## marcasite-type OsAs2
vdW-DF-cx+U results
arithmetic mean of the Voigt and Reuss shear moduli: 124.0 GPa
isotropic Young's modulus in the Voigt–Reuss–Hill (VRH) scheme: 302.6 GPa
polycrystalline Poisson's ratio ν (Hill average): 0.220
aggregate compressional wave velocity VP: 5.598 km s⁻¹
vt (polycrystal): 3.353 km s⁻¹
Debye temperature ΘD from the average sound velocity: 429.0 K